Calculated properties

r2SCAN+rVV10 predicts that one Br atom on free-standing graphene with a divacancy rebuilt as three pentagons and three heptagons (remark: r2SCAN+rVV10 missed the one such barrier measured; bonds of the sheet break open; the atom probably desorbs more easily than it passes) has a permeation barrier across the sheet relative to the landing site of 8.67 eV.
r2SCAN+rVV10 gives a gain peak (mostly the O-H stretch of hydrogen-bonded OH bonded to Si; the higher in wavenumber of 2 such) in the infrared difference spectrum (after less before, reacting groups only, field normal to the surface, 20 cm-1 line width) of the step O-H* + SiMe3(NC4H8) → O-SiMe2(NC4H8)* + CH4 on a-SiO2 with 4.1 surface OH sites per nm² (A_cell = 1.5 nm²) (remark: not checked against measurements; one small patch, and a learned potential made the glass; the product may have lower forms) an IR intensity increase ΔI per cell, as one line of the same peak height of 12 km/mol.
r2SCAN meta-GGA predicts that a Ga atom (bonded to 5 O; 3.39 Å from the defect) at an O vacancy holding two H (charge 0; as two H on metals; the missing O was bonded to 2 Ga and 1 Zn; nearest metals Zn at 1.7 Å, Ga at 2.3 Å, Ga at 2.3 Å, Zn at 3.4 Å and Ga at 3.4 Å) in amorphous Ga-Zn oxide (Ga:Zn = 1:2) (remark: not checked against measurements; a learned potential made the glass; with the core hole its sign may differ) has a Ga 1s binding energy shift without final-state effects, relative to the Ga average in the defect-free film of 0.19 eV and an initial-state Ga 1s core-level binding energy shift relative to the same atom in the defect-free structure of 0.27 eV.
HSE06 hybrid DFT gives a Sc_{Zr}-Ti_{Zr} pair in monoclinic ZrO2 (P2_1/c) (charge 0, spin 1/2, about C1 symmetry, nucleus: O with 3 Zr at 2.04 to 2.18 Å, 2.9 Å from the atom with the most spin) (remark: a lower, rearranged state exists) an isotropic part of the ¹⁷O hyperfine tensor of -4.25 MHz, a uniaxial hyperfine constant b of the oxygen-17 nucleus (A∥ = a + 2b) of -4.97 MHz, an oxygen-17 quadrupole coupling constant (QCC) of -0.95 MHz, an asymmetry parameter η of 0.56, a spin density integrated over the atom's Voronoi cell of 0.027 electrons and a s contribution to the site's PAW-sphere spin magnetisation of 0.001 electrons.
r2SCAN ΔSCF gives an In atom (with a share of the trapped electrons; neighbours O at 2.11, 2.12 and 2.12 Å; nearest metal In at 2.80 Å; 1.77 Å from the defect) at an O vacancy with one H 3.6 Å away (charge -1; as H on metal; the missing O was bonded to 2 In and 2 Zn; the metals nearest to the vacant site are In at 1.8 Å, In at 2.1 Å, Zn at 2.3 Å, Zn at 2.4 Å and In at 3.5 Å) in amorphous In-Ga-Zn oxide (In:Ga:Zn = 1:1:4) (remark: not checked against measurements; a learned potential made the glass; it may ionize in a larger cell; metals trap two of the electrons, and in HSE06 such forms are almost never as stable as charge +1; without the cell's charged background, about 0.2 eV higher per unit of positive charge) an indium 3d core-level binding energy minus its mean value in the film without defects of -0.85 eV.
HSE06 hybrid DFT predicts that Mo on Al's site in α-Al2O3 (R-3c) (charge 0, spin 3/2, about C3 symmetry) has a sum of Al atomic spin populations of 0.06 electrons, a sum of Mo atomic spin populations of 2.38 electrons and a sum of O atomic spin populations of 0.56 electrons.
harmonic transition-state theory on RPBE//rev-vdW-DF2 predicts that the reaction Si3H8* + Cl* → SiH3SiH2SiH2* + HCl* on Ni/Si-terminated NiSi(010) (axes b < a < c) (remark: an adsorbate has partly split) has a log10 of the site-normalized backward rate constant in s⁻¹ at unit coverages, 300 °C of 5.5.
r2SCAN on r2SCAN+rVV10 geometries gives a C atom (in a molecule with no bond to the surface; bonded to 3 H and N; one of 6 alike) of intact adsorbed SiH(NMe2)3 on Si3N4(0001) (β phase, NH2: 6.0 nm⁻², NH: 6.0 nm⁻²) (surface concentration Γ = 0.67 nm⁻²) a ground-state q_Bader(C) of 0.44 e, a Bader atomic charge q(C) in the core-hole final state, hole charge counted of -0.77 e, a gain in QTAIM electron population of the adsorbate due to the core hole (exaggerates the charge transfer) of 0.07 and a spread of the C 1s initial-state shifts across like atoms (highest minus lowest) of 0.26 eV.
harmonic transition-state theory on optB88-vdW//rev-vdW-DF2 gives the splitting of an adsorbed H2 molecule into 2 H adatoms on Cl-precovered Mo(321), Cl coverage 7.2 nm⁻² (lateral cell area: 1.11 nm²) (remark: the same calculation in rev-vdW-DF2 missed its lab check on clean surfaces' barriers) a log10 of the forward rate coefficient in s⁻¹ at 200 °C of 12.3, a log10 of the forward rate coefficient in s⁻¹ at 300 °C of 12.4, a log10 of the forward rate coefficient in s⁻¹ at 400 °C of 12.5, a log10 of the site-normalized backward rate constant in s⁻¹ at unit coverages, 300 °C of 5.4 and a log10 of the probability of reaction per impinging gas molecule at 300 °C, provided the layer does not block it of -1.1.
r2SCAN+rVV10 predicts that the etch step (*Si)(*SiH)2Si• + PF5(g) → (*Si)(*SiH)2SiF + PF4(g) (the dangling bond taking F from PF5) on Si(110), with one H on each top Si atom (1.25 nm² cell) (remark: this method missed its lab check on barriers; semilocal DFT tends to lower or remove radicals' barriers) has an activation energy from the adsorbed state of 0.48 eV, a saddle-point energy relative to the separated-reactant asymptote of 0.29 eV, a ΔE‡_rev (adsorbed products → TS) of 0.80 eV and an overall barrier height (greatest energy of any state above any preceding one, desorption steps included) of 0.48 eV.
r2SCAN+rVV10 gives a single Fe adatom on Ru(0001), with a quarter layer of O in hcp hollows (2×2) (including any reaction with the surface) (remark: this method missed its lab check; it reacts with the surface, and a lower structure may well be missing; the slab's magnetism may be an artefact) an adatom binding energy E_b, free-atom reference (positive = bound) of 3.69 eV.
HSE06 hybrid DFT gives Re_{Al} in cubic ordered Ga0.25Al0.75P (P-43m) (chemically ordered alloy) (remark: spin-orbit coupling matters here, and is left out; less sure for a partly filled d or f shell; a charge may not be stable) a double donor level (+/2+) above E_v of 0.21 eV and a double donor level (+/2+) below E_c of 2.10 eV.
DD-PBE0 on HSE06 geometries predicts that Sc on Hf's site in HfO2 (Pca21) (charge 0, spin 1/2, about C1 symmetry, nucleus: O with 2 Hf at 2.02 to 2.11 Å and 1 Sc at 2.16 Å, 2.68 Å from the atom with the most spin) (remark: a lower, rearranged state exists; the electron may be partly the host's own; the sign means little, as η is near 1) has an oxygen-17 quadrupole coupling constant (QCC) of -0.91 MHz.
r2SCAN+rVV10 on r2SCAN geometries gives an extra Y atom in amorphous sp²-bonded BN (Fermi level at mid-gap) (remark: not checked against measurements; the glass is a bond-switching model) a charge state with the lowest formation energy of 1 e.
RPBE//rev-vdW-DF2 predicts that the NH3 adlayer on the Al-terminated Ni2Al3(10-11) surface (lateral cell area: 1.21 nm²) (remark: not checked against measurements) has an average binding energy per adsorbate at 0.8 per nm², with negative meaning bound of -0.77 eV, an average binding energy per adsorbate at 4.1 per nm², with negative meaning bound of -0.55 eV, an average binding energy per adsorbate at 5.8 per nm², with negative meaning bound of -0.34 eV and an average binding energy per adsorbate at 8.3 per nm², with negative meaning bound of -0.10 eV.
rev-vdW-DF2 gives atomic Si adsorbed on Pt(111) a smallest bond length between Si of the adsorbate and Pt of the surface of 2.33 angstrom.
CCSD(T)//ωB97X-D3(BJ) gives the reaction HfI4(g) + Si2Cl6(g) → Hf(SiCl3)I3(g) + SiCl3I(g) (remark: not checked against measurements; an atom bridges the metal and another atom in the product) a ΔH_rxn at 298 K of 108.4 kJ mol⁻¹.
r2SCAN+rVV10 predicts that a C atom (bonded to 2 F and C, and to Ge of the surface; C-F 1.37 Å, C-C 1.50 Å, C-surface Ge 2.05 Å) of intact adsorbed hexafluorobutadiene on clean Ge(100)-p(2×2) with buckled dimers (surface concentration Γ = 0.78 nm⁻²) has a height h above the top non-H atom of the adsorbate-free slab of 1.4 angstrom.
DD-PBE0 + transition-state theory with r2SCAN prefactors gives interstitial H in amorphous Sn-Zn oxide (Sn:Zn = 2:1) (mean over sites) (remark: a learned potential made the glass; not checked against measurements) a log10 of the proton hop rate (s⁻¹) to another O, lowest-barrier hop, charge state +1, 100 °C of 5.6, a log10 of the proton hop rate (s⁻¹) to another O, lowest-barrier hop, charge state +1, 250 °C of 7.7 and a log10 of the proton hop rate (s⁻¹) to another O, lowest-barrier hop, charge state +1, 400 °C of 8.9.
transition-state theory on r2SCAN+rVV10 with RPBE's prefactor predicts that a single Cr adatom on Ni(100) (remark: this method missed its lab check on barriers) has a site-to-site jump frequency per path along the easiest direction at 25 °C of 470000 s⁻¹, a site-to-site jump frequency per path along the easiest direction at 100 °C of 1.1e+07 s⁻¹, a site-to-site jump frequency per path along the easiest direction at 250 °C of 4e+08 s⁻¹ and a site-to-site jump frequency per path along the easiest direction at 400 °C of 2.9e+09 s⁻¹.
harmonic transition-state theory on optB88-vdW//rev-vdW-DF2 gives the reaction Ir(EtCp)(chd)* → Ir(cyclo[C(CHCH3)CHCHCHCH])(chd)* + H* on Ir(211) precovered with 5.5 H per nm² (1.82 nm² cell, chd: 1,3-cyclohexadiene) (remark: the same calculation in rev-vdW-DF2 missed its lab check on clean surfaces' barriers; may be too fast, as any rise to the separated fragments isn't counted) a log10 of the probability of reaction per impinging gas molecule at 300 °C, provided the layer does not block it of 0.0.
RPBE predicts that diffusive transport of titanium along the Σ3[1-10](112) symmetric tilt GB in aluminum (fcc) (remark: the same calculation in r2SCAN missed its lab check) has an activation energy for diffusion along [1-10] (including any defect formation energy) of 1.47 eV, an activation energy for diffusion along [11-1] (including any defect formation energy) of 1.80 eV, an activation energy in the easiest direction minus the bulk value of -0.59 eV and an activation energy in the easiest direction minus the bulk value, plus the segregation energy of -0.68 eV.
binary-encounter-Bethe (BEB) theory on G0W0 levels//ωB97X-D3(BJ) predicts that gaseous Ru(allyl)I(CO)2 (name: (allyl)dicarbonyliodoruthenium) (remark: not checked against measurements) has an ionization rate constant K_iz for Maxwellian electrons at T_e = 2 eV of 1.4e-15 m³/s, an ionization rate constant K_iz for Maxwellian electrons at T_e = 3 eV of 8.6e-15 m³/s, an ionization rate constant K_iz for Maxwellian electrons at T_e = 5 eV of 4.5e-14 m³/s and an ionization rate constant K_iz for Maxwellian electrons at T_e = 10 eV of 2e-13 m³/s.
r2SCAN+rVV10 gives initially clean GaN(10-10) after adsorption of 18.3 H atoms per nm² (A = 0.99 nm² per surface cell) (remark: a rebuilt layer, which a real surface needn't reach; from a provisional projection) a back-bond strength as mean ICOHP before modification, N–Ga bonds that stay intact at surface N bonding to 1 added H of -6.70 eV and a bond-averaged ICOHP for intact back bonds from surface N with 1 added H to neighboring Ga, after modification of -5.61 eV.